Calculated properties

MoO2F2 on the (110) surface of molybdenum precovered with 10.7 hydrogen atoms per nm², 1.12 nm² cell by optB88-vdW//rev-vdW-DF2 (remark: the same calculation in rev-vdW-DF2 missed its lab check on clean surfaces; it may split as it lands) → adsorption energy difference from the bare surface (positive if weaker) 0.53 eV
Rh(CH2CHCH2)3 adsorbed on Rh(111) precovered with 5.1 O per nm², 1.57 nm² cell by RPBE//rev-vdW-DF2 (remark: the same calculation in rev-vdW-DF2 missed its lab check on clean surfaces; it may split as it lands) → adsorption energy difference from the bare surface (positive if weaker) 0.05 eV
RuO4* on NH-precovered Ru(0001), 5.9 NH nm⁻², 1.02 nm² cell by r²SCAN+rVV10//rev-vdW-DF2 (remark: the same calculation in rev-vdW-DF2 missed its lab check on clean surfaces; an adsorbed state may be short-lived; it may split as it lands; a ligand has nearly left the adsorbed molecule) → adsorption energy difference from the bare surface (positive if weaker) 0.68 eV
Ir(acac)3 adsorbed on Ir(111) precovered with 1.9 acac per nm², 1.61 nm² cell, acac: acetylacetonate by rev-vdW-DF2 (remark: this method missed its lab check on clean surfaces; it binds differently on the clean surface) → adsorption energy difference from the bare surface (positive if weaker) 1.17 eV